Computed values

| Crystal | Symmetry | Functional | Remark | Result |
|---|---|---|---|---|
| NaNdO2 | R-3m, rhombohedral | SevenNet-l3i5 (machine-learned potential) | - | shear modulus (Hill average) 39.18 GPa; Young's modulus (Hill average) 99.70 GPa; elastic constant C11 186.2 GPa; elastic constant C12 63.17 GPa; elastic constant C13 31.48 GPa; elastic constant C33 88.30 GPa |
| Mg2InSbO6 | R3, rhombohedral | r²SCAN | - | shear modulus (Hill average) 88.97 GPa; Young's modulus (Hill average) 227.1 GPa; elastic constant C11 300.6 GPa; elastic constant C12 122.6 GPa; elastic constant C13 101.6 GPa |
| GaB3N3As | P3m1, trigonal | GFN1-xTB (tight binding) | - | shear modulus (Hill average) 100.9 GPa; Young's modulus (Hill average) 256.1 GPa; elastic constant C11 303.6 GPa; elastic constant C12 130.0 GPa; elastic constant C13 95.66 GPa; elastic constant C33 420.0 GPa |
| Cd5Mg2S6Se | R3m, rhombohedral | PET-OMat-S+D3(BJ) (machine-learned potential) | - | shear modulus (Hill average) 16.46 GPa; Young's modulus (Hill average) 45.00 GPa; elastic constant C11 84.04 GPa; elastic constant C12 45.44 GPa; elastic constant C13 40.28 GPa; elastic constant C33 88.98 GPa |
| Hf2Cu2SnSiAs2 | P-4m2, tetragonal | PET-OMat-S (machine-learned potential) | - | shear modulus (Hill average) 54.21 GPa; Young's modulus (Hill average) 140.8 GPa; elastic constant C11 203.6 GPa; elastic constant C12 92.04 GPa; elastic constant C13 76.66 GPa; elastic constant C33 161.8 GPa |
| CaRhO | P42/mmc | SevenNet-l3i5 (machine-learned potential) | - | shear modulus (Hill average) 26.36 GPa; Young's modulus (Hill average) 69.94 GPa; elastic constant C11 182.5 GPa; elastic constant C12 63.90 GPa; elastic constant C13 20.50 GPa; elastic constant C33 87.38 GPa |
| CdHg3S4 | P-43m | MACE-MPA-0 (machine-learned potential) | - | shear modulus (Hill average) 15.01 GPa; Young's modulus (Hill average) 40.87 GPa; elastic constant C11 59.14 GPa; elastic constant C12 44.33 GPa; elastic constant C44 23.99 GPa; Poisson's ratio (Hill average) 0.362 |
| ordered AlP0.8As0.2 | R-3m, rhombohedral | PET-OMAD-S (machine-learned potential) | - | shear modulus (Hill average) 46.79 GPa; Young's modulus (Hill average) 121.6 GPa; elastic constant C11 161.8 GPa; elastic constant C12 65.79 GPa; elastic constant C13 77.16 GPa; elastic constant C33 144.2 GPa |
| Zr6AuZn | Pm-3 | PET-OMat-S (machine-learned potential) | - | shear modulus (Hill average) 51.90 GPa; Young's modulus (Hill average) 133.4 GPa; elastic constant C11 215.6 GPa; elastic constant C12 47.26 GPa; elastic constant C44 37.16 GPa; Poisson's ratio (Hill average) 0.285 |
| NiTiSb2O8 | Cmmm | SevenNet-0 (machine-learned potential) | - | shear modulus (Hill average) 81.67 GPa; Young's modulus (Hill average) 210.7 GPa; Poisson's ratio (Hill average) 0.290; longitudinal speed of sound in a polycrystal 6.899 km/s; transverse speed of sound in a polycrystal 3.754 km/s; elastic Debye temperature 553.7 K |
| Cr2TaZrC4 | P2/m, monoclinic | MACE-MPA-0 (machine-learned potential) | not the ground state | shear modulus (Hill average) 154.6 GPa; Young's modulus (Hill average) 389.4 GPa; Poisson's ratio (Hill average) 0.260; longitudinal speed of sound in a polycrystal 7.388 km/s; transverse speed of sound in a polycrystal 4.209 km/s; elastic Debye temperature 644.5 K |
| MoAu3Ni | C2/c, monoclinic | EAM (force field) | - | shear modulus (Hill average) 26.70 GPa; Young's modulus (Hill average) 75.67 GPa; Poisson's ratio (Hill average) 0.417; longitudinal speed of sound in a polycrystal 3.479 km/s; transverse speed of sound in a polycrystal 1.314 km/s; elastic Debye temperature 176.1 K |